Simulation summary

Calculations on a neutral Se vacancy (site 1 of 2) in CsRhSe2 (R3m) (28-atom cell) with DFT (r2SCAN) yield a mean radial displacement of the defect's first coordination shell (positive outward) of 0.011 Å and a greatest distance moved by any host atom of 0.054 Å.

With DFT (r2SCAN), we obtain for a neutral Ta-on-W antisite in Ta5W (Cmmm) (24-atom cell) a mean radial displacement of the defect's first coordination shell (positive outward) of 0.037 Å and a greatest distance moved by any host atom of 0.041 Å.

With DFT (r2SCAN), we obtain for a neutral Ti-on-Pt antisite (site 2 of 4) in Ti2Pt9Ge (P4/mmm) (24-atom cell) a mean radial displacement of the defect's first coordination shell (positive outward) of -0.001 Å and a greatest distance moved by any host atom of 0.081 Å.

Calculations on a neutral S vacancy (site 6 of 8) in Mo2S8TaV (P3m1) (36-atom host supercell) with r²SCAN+D3(BJ) yield a mean radial displacement of the defect's first coordination shell (positive outward) of 0.044 Å and a greatest distance moved by any host atom of 0.047 Å.

With r²SCAN+rVV10, we obtain for a neutral S-on-Re antisite (site 1 of 2) in Mo3Re2S7Te3 (Cm) (30-atom cell) a mean radial displacement of the defect's first coordination shell (positive outward) of 0.137 Å and a greatest distance moved by any host atom of 0.319 Å.

With DFT (PBEsol), we obtain for neutral Ni on the Pd site in NiPdSr6 (P-31c) (32-atom host supercell) a mean radial displacement of the defect's first coordination shell (positive outward) of -0.060 Å and a greatest distance moved by any host atom of 0.061 Å.

Calculations on a neutral Si vacancy in Ge3Si (I-42d) (64-atom host supercell) with DFT (r2SCAN) yield a mean radial displacement of the defect's first coordination shell (positive outward) of -0.234 Å and a greatest distance moved by any host atom of 0.249 Å.

Calculations on a neutral Au vacancy (14-fold site) in Au3Ca4Sb (I4/mmm) (32-atom host supercell) with DFT (r2SCAN) yield a mean radial displacement of the defect's first coordination shell (positive outward) of 0.032 Å and a greatest distance moved by any host atom of 0.068 Å.

Calculations on a neutral K vacancy in F6K2Ru (P-3m1) (27-atom host supercell) with DFT (r2SCAN) yield a mean radial displacement of the defect's first coordination shell (positive outward) of 0.054 Å and a greatest distance moved by any host atom of 0.115 Å.

Calculations on a neutral S vacancy (site 3 of 8) in Pt2S8Se2Sn3 (P3m1) (60-atom host supercell) with r²SCAN+D3(BJ) yield a mean radial displacement of the defect's first coordination shell (positive outward) of -0.014 Å and a greatest distance moved by any host atom of 0.770 Å.

Calculations on a neutral Sn vacancy in PdSnZr (P63/mmc) (36-atom host supercell) with DFT (r2SCAN) yield a mean radial displacement of the defect's first coordination shell (positive outward) of -0.034 Å and a greatest distance moved by any host atom of 0.368 Å.

With DFT (r2SCAN), we obtain for a neutral Rb vacancy in Cs2CuK2RbSb2 (R-3m) (32-atom host supercell) a mean radial displacement of the defect's first coordination shell (positive outward) of -0.102 Å and a greatest distance moved by any host atom of 0.305 Å.

With DFT (r2SCAN), we obtain for a neutral Sc vacancy (14-fold site) in InPt4Sc3 (R-3m) (32-atom host supercell) a mean radial displacement of the defect's first coordination shell (positive outward) of -0.056 Å and a greatest distance moved by any host atom of 1.006 Å.

With DFT (r2SCAN), we obtain for a neutral Zn vacancy (9-fold site) in Ga3Sr3Zn8 (P-1) (28-atom host supercell) a mean radial displacement of the defect's first coordination shell (positive outward) of 0.017 Å and a greatest distance moved by any host atom of 0.310 Å.

Calculations on neutral Sn on the Hf site (6-fold site) in Hf3N2Sn (P63/mmc) (36-atom host supercell) with DFT (r2SCAN) yield a mean radial displacement of the defect's first coordination shell (positive outward) of 0.161 Å and a greatest distance moved by any host atom of 0.164 Å.

With DFT (r2SCAN), we obtain for a neutral Al vacancy in L12 scandium trialuminide (32-atom host supercell) a mean radial displacement of the defect's first coordination shell (positive outward) of -0.014 Å and a greatest distance moved by any host atom of 0.029 Å.

Calculations on a neutral Nb vacancy (14-fold site) in AsB2Nb5 (Fmmm) (32-atom host supercell) with DFT (r2SCAN) yield a mean radial displacement of the defect's first coordination shell (positive outward) of -0.033 Å and a greatest distance moved by any host atom of 0.101 Å.

Calculations on a neutral As vacancy in As3SbTe4Y8 (R-3m) (32-atom host supercell) with DFT (r2SCAN) yield a mean radial displacement of the defect's first coordination shell (positive outward) of 0.041 Å and a greatest distance moved by any host atom of 0.059 Å.

Calculations on a neutral Ni-on-Ag antisite in Ni2AgAl3 (P4/mmm) (24-atom cell) with DFT (r2SCAN) yield a mean radial displacement of the defect's first coordination shell (positive outward) of -0.062 Å and a greatest distance moved by any host atom of 0.098 Å.

With DFT (r2SCAN), we obtain for a neutral Mn vacancy in CGaMnV (P-3m1) (32-atom host supercell) a mean radial displacement of the defect's first coordination shell (positive outward) of 0.044 Å and a greatest distance moved by any host atom of 0.105 Å.

Calculations on a neutral B vacancy (site 1 of 2) in B3SnTa4 (P63/mmc) (48-atom host supercell) with DFT (r2SCAN) yield a mean radial displacement of the defect's first coordination shell (positive outward) of 0.076 Å and a greatest distance moved by any host atom of 0.076 Å.

Calculations on a neutral Sb vacancy in Cu2Pd5Sb (C2/m) (32-atom host supercell) with DFT (r2SCAN) yield a mean radial displacement of the defect's first coordination shell (positive outward) of -0.026 Å and a greatest distance moved by any host atom of 0.047 Å.

Calculations on a neutral Pd vacancy (site 2 of 2) in Pd4PtSe8 (R-3m) (52-atom host supercell) with DFT (r2SCAN) yield a mean radial displacement of the defect's first coordination shell (positive outward) of 0.276 Å and a greatest distance moved by any host atom of 0.403 Å.

Calculations on a neutral Y vacancy in BaRuY3 (P63/mmc) (30-atom host supercell) with DFT (r2SCAN) yield a mean radial displacement of the defect's first coordination shell (positive outward) of -0.093 Å and a greatest distance moved by any host atom of 0.222 Å.